Crystal & Symmetry & Theory & Result \\
\hline
Ca$_{3}$Ti$_{2}$O$_{7}$(100) slab & Cmc2$_{1}$ & DFT (r2SCAN) & adsorption energy of intact H$_{2}$ (r²SCAN) -0.11 eV \\
Y$_{6}$WO$_{12}$ & R$\bar{3}$ & HSE06 with spin-orbit coupling where it matters, at 300 K & n-type DOS effective mass m$_{d}$* at the HSE06 level 16.79 mₑ \\